r2SCAN meta-GGA gives an ordered alloy with Zn on 1 of 16 Ru sites in Ru (P63/mmc) (neutral Ru15Zn cell of symmetry P-6m2) an average cell edge a reduced to the host unit cell of 2.705 Å and an average lattice constant ⟨c⟩ in terms of the host cell of 4.267 Å.
r2SCAN meta-GGA predicts that an ordered substitutional alloy with Mn occupying 1/8 of the In sites in InP (F-43m) (charge-neutral In7MnP8 cell with F-43m symmetry) has an average cell edge a reduced to the host unit cell of 5.857 Å and a Mn site moment, m(Mn) of 3.86 μ_B.
DFT (PBEsol) gives an ordered substitutional alloy with Ga occupying 1/16 of the Mo sites in Mo (Im-3m) (uncharged Mo15Ga ordered cell, symmetry Pm-3m) an average cell edge a reduced to the host unit cell of 3.126 Å.
DFT (PBEsol) predicts that an ordered substitutional alloy with As occupying 1/16 of the Ge sites in Ge (Fd-3m) (charge-neutral Ge15As cell with F-43m symmetry) has an average cell edge a reduced to the host unit cell of 5.701 Å.
r2SCAN meta-GGA predicts that an ordered substitutional alloy with Li occupying 1/16 of the Cu sites in Cu (Fm-3m) (charge-neutral Cu15Li supercell (Im-3m)) has an average cell edge a reduced to the host unit cell of 3.576 Å.